DFT results

tetragonal titanium trialuminide (001)/orthorhombic titanium monosilicide (110)
functional: r2SCAN+rVV10
work of interfacial separation: 2.86 J/m²
shortest nearest-neighbour distance across the interface: 2.40 angstrom
Φ(TiAl3) − Φ(TiSi): 0.353 eV

cubic gallium antimonide (110)/rhombohedral barium hexafluorogermanate (01-12)
functional: r2SCAN+rVV10
work of interfacial separation: 0.224 J/m²
shortest nearest-neighbour distance across the interface: 2.19 angstrom
dipole potential step across the interface: 0.142 eV

VRuTe4 homobilayer
functional: r2SCAN+rVV10
remark: this method failed a lab check: work of separation
interlayer separation energy: 0.377 J/m²

tetragonal terbium oxytelluride (103)/cubic gallium arsenide (110)
functional: r2SCAN+rVV10
work of interfacial separation: 0.626 J/m²
shortest nearest-neighbour distance across the interface: 2.01 angstrom
dipole potential step across the interface: -0.776 eV

cubic barium telluride (100)/cubic sodium fluoride (100)
functional: r2SCAN+rVV10
work of interfacial separation: 0.313 J/m²
shortest nearest-neighbour distance across the interface: 2.87 angstrom
dipole potential step across the interface: 1.10 eV

cubic vanadium nitride (100)/trigonal zirconium ditelluride (0001)
functional: r2SCAN+rVV10
work of interfacial separation: 0.625 J/m²
shortest nearest-neighbour distance across the interface: 2.98 angstrom
Φ(VN) − Φ(ZrTe2): -1.24 eV

rhombohedral boron subarsenide (10-11)/rock-salt magnesium oxide (100)
functional: r2SCAN+rVV10
work of interfacial separation: 0.417 J/m²
shortest nearest-neighbour distance across the interface: 2.77 angstrom
dipole potential step across the interface: 0.143 eV

P-6m2 WC(10-10) on I4/mmm La2O2Te(101), fit 2
functional: r2SCAN+rVV10
remark: this method failed a lab check: work of separation
work of interfacial separation: 0.838 J/m²

rock-salt lithium iodide (100)/monoclinic yttrium disilicate (110)
functional: r2SCAN+rVV10
work of interfacial separation: 0.679 J/m²
shortest nearest-neighbour distance across the interface: 1.86 angstrom
dipole potential step across the interface: 0.672 eV

hexagonal chromium aluminum carbide (0001)/tetragonal tin monoxide (001)
functional: r2SCAN+rVV10
remark: this method failed a lab check: work of separation
work of interfacial separation: 1.95 J/m²

F-43m GaP(110) on P213 FeSi(110)
functional: r2SCAN+rVV10
work of interfacial separation: 1.91 J/m²
shortest nearest-neighbour distance across the interface: 2.17 angstrom
dipole potential step across the interface: -0.352 eV

orthorhombic nickel germanide (001)/tetragonal potassium tetrafluoroaluminate (001)
functional: r2SCAN+rVV10
remark: this method failed a lab check: work of separation
work of interfacial separation: 0.189 J/m²

Fm-3m Ag(100) on I-4 ZnAl2Te4(100), fit 2
functional: r2SCAN+rVV10
remark: this method failed a lab check: work of separation
work of interfacial separation: 0.763 J/m²

cubic tantalum nitride (100)/β-Zr2N2S(0001)
functional: r2SCAN+rVV10
remark: this method failed a lab check: work of separation
work of interfacial separation: 2.36 J/m²

L12 VRh3(111)/orthorhombic ditungsten carbide (010)
functional: r2SCAN+rVV10
work of interfacial separation: 5.39 J/m²
shortest nearest-neighbour distance across the interface: 2.05 angstrom
Φ(VRh3) − Φ(W2C): 0.443 eV

palladium(111) deposited on zircon-structured yttrium phosphate (100)
functional: r2SCAN+rVV10
remark: this method failed a lab check: a work of adhesion's change between two substrates
work of separation (WoS): 0.840 J/m²
metal–substrate work of adhesion W_a (not exceeding 2σ_metal): 0.841 J/m²
contact angle: 124 °